Computed values

Q: What does DFT-r2SCAN give for thiospinel CuTi2S4 (space group Fd-3m)?
A: The Ti magnetic moment is 0.31 μ_B.

Task: estimate the DFT-HSE06 result for CoPTe (space group Pca21).
Answer: calculated band gap 1.07 eV

Q: What does r2SCAN+rVV10 give for C9H4CoN2O4 (space group P21/c)?
A: The average electron effective mass is 22.00 m_e.

Task: estimate the DFT-r2SCAN result for Ca2Pt4Zn3Al (space group P-4m2).
Answer: imaginary dielectric function ε2 (interband only) at 3 eV 8.3 and imaginary dielectric function ε2 (interband only) at 5 eV 4.6

Q: What does DFT-r2SCAN give for V5Se2S6 (space group C2/m)?
A: The mean atoms-in-molecules (AIM) charge on V is 1.49 e, the mean atoms-in-molecules (AIM) charge on Se is -0.82 e and the mean atoms-in-molecules (AIM) charge on S is -0.96 e.

Q: What does r2SCAN+rVV10 give for CsCuCl2 (space group R-3m)?
A: The mean atoms-in-molecules (AIM) charge on Cs is 0.88 e, the mean atoms-in-molecules (AIM) charge on Cu is 0.52 e and the mean atoms-in-molecules (AIM) charge on Cl is -0.70 e.

Task: estimate the DFT-r2SCAN result for Sc2GeTe (space group R-3m).
Answer: (ρλ)_max (worst transport axis) 65.0 ×10⁻¹⁶ Ω m²

Q: What does DFT-HSE06 give for Sr2CoO4 (space group P21/c)?
A: The calculated band gap is 3.03 eV.